Simulation summary

Compound & System & Functional & Remark & Result \\
\hline
bilayer of H-MoSeTe (Te-Mo-Se from the bottom) on H-MoSeTe (Se-Mo-Te from the bottom) midway between AbA BcB and AbA CaC stacking & sites lettered from the bottom, anions in capitals & r²SCAN+rVV10 & not checked against measurements & total energy relative to the AbA BcB configuration 14.48 meV per unit cell; distance from the top atomic plane of the lower layer to the bottom atomic plane of the upper layer 3.797 Å \\
AbA AbA-stacked WSSe bilayer with the lower layer ordered Se-W-S and the upper layer S-W-Se, from the bottom & at +2% biaxial strain, sites lettered from the bottom, anions in capitals & HSE06-D3(BJ) on r²SCAN+rVV10 geometries & not checked against measurements; sensitive to the layer spacing, which this method didn't relax & total energy relative to the AbA BcB configuration 137.35 meV per unit cell \\
bilayer of H-WSeTe (Se-W-Te from the bottom) midway between AbA BcB and AbA CaC stacking & sites lettered from the bottom, anions in capitals & LDA & not checked against measurements & total energy relative to the AbA BcB configuration 26.42 meV per unit cell; distance from the top atomic plane of the lower layer to the bottom atomic plane of the upper layer 3.360 Å; electrostatic potential jump from the vacuum below to the vacuum above 1230.6 mV \\
two-layer MoSSe stack with atomic planes S, Mo, Se, Se, Mo, S from bottom to top, in the intermediate stacking halfway between AbA BcB and AbA CaC & at -4% biaxial strain, sites lettered from the bottom, anions in capitals & optB86b-vdW & not checked against measurements; sensitive to the choice of valence shells & total energy relative to the AbA BcB configuration 11.83 meV per unit cell; distance from the top atomic plane of the lower layer to the bottom atomic plane of the upper layer 3.396 Å \\